Simulation summary

Calculations on the (11-20) surface plane of Hf2VCN2 in No. 156 (d_slab = 7.9 Å) with HSE yield a work function of 3.23 eV.

Calculations on a neutral vacancy on the Mg sublattice (V_Mg) in MgY2Cu2 in No. 127 (30 atoms per supercell, pure elements as reference) with r²SCAN yield an E_form of 1.59 eV.

Calculations on CdSe in No. 225 with GGA-PBEsol yield a near-Fermi-level density of states (DOS, window half-width ≈ 0.4 eV) of 0.338 states/eV per atom.

Calculations on a neutral P vacancy (site 3 of 3) in In5P3AsSb in Cm (30-atom cell, from the pure elements) with SCAN+rVV10 (remark: doubtful: it includes the strain energy of another functional's geometry) yield an E_form of 2.73 eV.

With GGA-PBEsol, we obtain for Pd2Pt in No. 2 a near-Fermi-level density of states (DOS, window half-width ≈ 0.4 eV) of 1.641 states/eV per atom.

Calculations on VZnCd2Ga3 in No. 12 with HSE yield a transverse elastic wave velocity in the polycrystal of 2.540 km/s and an elastic-constant Debye temperature TD of 321.9 K.

With PBEsol0, we obtain for Sb2Se2Te in No. 166 a theoretical largest eigenvalue gap in the neighborhood of the Fermi level of 1.329 eV and a theoretical energy of the lowest unoccupied state relative to the highest occupied state of 1.329 eV.

With AM05, we obtain for substitutional Ga on the Si site (Ga_Si) in YMn2Si2 in No. 139 (Ga doping level: 5.56%) a near-Fermi-level density of states (DOS, window half-width ≈ 0.4 eV) of 0.655 states/eV per atom, a spin polarisation near the Fermi level of -9.46 %, a net spin magnetic moment per cell of 31.4 μB and a maximum spin magnetic moment on a single atom of 1.931 μB.